| Formula | Symmetry | Case | Functional | Remark | Log10 of the solubility in I atoms per host atom (100 °C) | Log10 of the solubility in I atoms per host atom (400 °C) | Log10 of the solubility in I atoms per host atom (800 °C) |
|---|---|---|---|---|---|---|---|
| rhodium metal (Rh) | Fm-3m, No. 225 | I interstitial (I(i)), in equilibrium with I2 at 1 bar, compound phases excluded | r2SCAN+rVV10 on rescaled r2SCAN geometries | not checked against measurements; the small cell strains the interstitial, raising its energy | -119.4 | -68.1 | -44.3 |
| iridium (Ir) | Fm-3m, No. 225 | I interstitial (I(i)), in equilibrium with I2 at 1 bar, compound phases excluded | r2SCAN+rVV10 on rescaled r2SCAN geometries | not checked against measurements; the small cell strains the interstitial, raising its energy | -178.0 | -101.2 | -65.5 |